DFT results

## rock-salt magnesium oxide, uniaxial strain ∥ [111]: +3%, transverse dimensions constant
LDA results
direction-averaged hole mass mh (harmonic mean): 0.846 m₀
strain energy: 8.883 meV/atom
applied uniaxial stress (σ > 0 for tension): 10.87 GPa

## ordered Mo0.5W0.5Te2 (P-6m2, No. 187)
LDA (VWN) results
remark: doubtful
direction-averaged hole mass mh (harmonic mean): 0.543 m₀

## HgMg2SeTe2 (P3m1, No. 156)
PBEsol results
direction-averaged hole mass mh (harmonic mean): 0.170 m₀
modulus of rigidity (Hill average): 12.94 GPa
VRH-averaged elastic modulus E: 35.06 GPa
elastic modulus C11: 63.79 GPa
elastic modulus C12: 32.65 GPa

## ordered Sn0.2Si0.8C (R3m, No. 160), uniaxial [11-20] strain of -1.5%
PBEsol results
direction-averaged hole mass mh (harmonic mean): 0.595 m₀
strain energy: 3.257 meV/atom
applied uniaxial stress (σ > 0 for tension): -6.085 GPa

## ordered Na0.5Li0.5YSe2 (Cm, No. 8)
mBJ results
direction-averaged hole mass mh (harmonic mean): 0.564 m₀

## ordered Ge0.5Si2.5N4 (I-4, No. 82)
r2SCAN results
remark: doubtful
direction-averaged hole mass mh (harmonic mean): 1.405 m₀

## ScInN2 (C2/m), -0.5% biaxial strain in the (001) plane
LDA results
remark: doubtful
direction-averaged hole mass mh (harmonic mean): 0.557 m₀

## Ti2SiO6 (C2, No. 5)
AM05 results
remark: doubtful
direction-averaged hole mass mh (harmonic mean): 1.886 m₀

## HfSi2O6 (C222), at 2 GPa
LDA results
remark: doubtful
direction-averaged hole mass mh (harmonic mean): 1.868 m₀

## hexagonal gallium nitride, uniaxial [11-20] strain of +1%
PW91 results
direction-averaged hole mass mh (harmonic mean): 0.414 m₀
lab value: unstrained GaN (hexagonal, P63mc): hole mass 0.8 m_e (300 K)

## ordered W0.5Mo0.5SeTe (P-6m2, No. 187)
PBE+rVV10L results
remark: doubtful
direction-averaged hole mass mh (harmonic mean): 0.984 m₀

## TiSi2O6 (C2)
r2SCAN results
remark: doubtful
direction-averaged hole mass mh (harmonic mean): 2.760 m₀

## Zr2HfSiO8 (I-4, No. 82), applied [001]–[100] shear of +4.5%
PBE results
direction-averaged hole mass mh (harmonic mean): 2.353 m₀
strain energy: -0.284 meV/atom
stress in shear: 0.043 GPa

## cubic perovskite lead metastannate, uniaxial [001] strain of +2%
PBEsol results
remark: doubtful
direction-averaged hole mass mh (harmonic mean): 1.436 m₀

## Zn3S2Se (I-4m2, No. 119)
PBEsol results
direction-averaged hole mass mh (harmonic mean): 0.320 m₀

## CdZnSnO4 (Pmma)
PBEsol results
remark: doubtful
direction-averaged hole mass mh (harmonic mean): 3.008 m₀